Simulation summary

blue gold (AuIn$_2$) was studied in vdW-DF-cx, where its density of states within about 0.4 eV of the Fermi level equals 0.328 states/eV per atom. monoclinic CuTa$_5$ in P2/m was studied in MS-PBEl, where its density of states within about 0.4 eV of the Fermi level equals 0.758 states/eV per atom. Within r2SCAN, tetragonal Cu$_4$Mg$_2$PtRh in I4/mmm is found to have a density of states within about 0.4 eV of the Fermi level of 0.323 states/eV per atom, a highest zone-centre vibration of the computed cell of 332.9 cm⁻¹ and an energy of mixing from MgRhCu2 and MgPtCu2 in the P4/mmm structure of -0.973 meV/atom. Within vdW-DF-C09, tetragonal MgNScY$_2$ in P4/mmm is found to have a density of states within about 0.4 eV of the Fermi level of 0.730 states/eV per atom. Within optB88-vdW, orthorhombic CoIn$_4$NiY$_2$ in Amm2 is found to have a density of states within about 0.4 eV of the Fermi level of 0.688 states/eV per atom. Within PBEsol, L10 IrMn in P4/mmm (+1.8% shear strain between [110] and [001]) is found to have a density of states within about 0.4 eV of the Fermi level of 0.976 states/eV per atom, a highest zone-centre vibration of the computed cell of 292.5 cm⁻¹, a largest spin moment on one atom of 2.005 μB, an energy relative to the unstrained cell of 3.064 meV/atom and a shear stress of 4.306 GPa. L21 Co$_2$GaV was studied in MVS, where its density of states within about 0.4 eV of the Fermi level equals 0.509 states/eV per atom, its spin polarisation near the Fermi level equals 39.33 % and its largest spin moment on one atom equals 1.201 μB. Within PBEsol, BaSr3Mg4 in Im-3m is found to have a density of states within about 0.4 eV of the Fermi level of 0.895 states/eV per atom, a shear modulus (Hill average) of 11.24 GPa, a Young's modulus (Hill average) of 28.41 GPa, a highest zone-centre vibration of the computed cell of 170.2 cm⁻¹, an energy of mixing from BaMg and SrMg in the Pmma structure of 4.439 meV/atom and a Poisson's ratio (Hill average) of 0.265. Within optB88-vdW, orthorhombic B$_2$FeNi$_2$Pd in Fmm2 (remark: not the ground state) is found to have a density of states within about 0.4 eV of the Fermi level of 0.775 states/eV per atom, a spin polarisation near the Fermi level of -29.36 % and a largest spin moment on one atom of 1.996 μB. hexagonal niobium monoselenide (NbSe) in P$\bar{6}$m2 was studied in LDA, where its density of states within about 0.4 eV of the Fermi level equals 0.707 states/eV per atom. Within LDA, tetragonal FeIr$_3$ in P4/mmm (+2.4% (110) biaxial strain) is found to have a density of states within about 0.4 eV of the Fermi level of 1.133 states/eV per atom and a largest spin moment on one atom of 2.421 μB. Within vdW-DF-cx, trigonal SnTa$_2$Te$_8$W in P3m1 is found to have a density of states within about 0.4 eV of the Fermi level of 0.570 states/eV per atom. hexagonal Co$_6$GaPb$_4$Zn in P6/mmm was studied in AM05, where its density of states within about 0.4 eV of the Fermi level equals 1.200 states/eV per atom, its spin polarisation near the Fermi level equals -50.09 % and its largest spin moment on one atom equals 0.890 μB. Within r2SCAN, orthorhombic As$_3$Cs$_4$Mg$_2$PPb$_2$ in Fmm2 is found to have a density of states within about 0.4 eV of the Fermi level of 0.191 states/eV per atom. Within LDA (VWN), hexagonal vanadium disulfide (VS$_2$) in P6$_3$/mmc is found to have a density of states within about 0.4 eV of the Fermi level of 0.712 states/eV per atom and a largest spin moment on one atom of 0.000 μB. Within r2SCAN+D3(BJ)-ATM+SOC, tetragonal GaIrO$_4$ in I4$_1$md is found to have a density of states within about 0.4 eV of the Fermi level of 0.338 states/eV per atom. Within LDA, cubic BiPtS in P2$_1$3 is found to have a density of states within about 0.4 eV of the Fermi level of 0.435 states/eV per atom. Within PBEsol, monoclinic Pb$_2$SnTa$_9$ in C2/m is found to have a density of states within about 0.4 eV of the Fermi level of 0.649 states/eV per atom, a highest zone-centre vibration of the computed cell of 210.4 cm⁻¹ and an energy of mixing from Ta3Sn and Ta3Pb in the P4/mmm structure of -2.342 meV/atom. Within HSE06, orthorhombic Ba$_2$CuO$_3$ in Immm is found to have a density of states within about 0.4 eV of the Fermi level of 0.092 states/eV per atom. rhombohedral Al$_5$Nb in R$\bar{3}$c was studied in AM05, where its density of states within about 0.4 eV of the Fermi level equals 0.328 states/eV per atom. Within r2SCAN, Pd5Ag4 in I4/mmm is found to have a density of states within about 0.4 eV of the Fermi level of 0.586 states/eV per atom. orthorhombic Ge$_3$PbTi$_8$ in Imm2 was studied in PBEsol, where its density of states within about 0.4 eV of the Fermi level equals 0.849 states/eV per atom. Within LDA, NiPt5Cu4Ga2 in C2/m (at 12 GPa) is found to have a density of states within about 0.4 eV of the Fermi level of 0.418 states/eV per atom. Within HSE06, monoclinic NbNiPt$_2$ in C2/m is found to have a density of states within about 0.4 eV of the Fermi level of 0.491 states/eV per atom, a spin polarisation near the Fermi level of 55.14 % and a largest spin moment on one atom of 0.572 μB.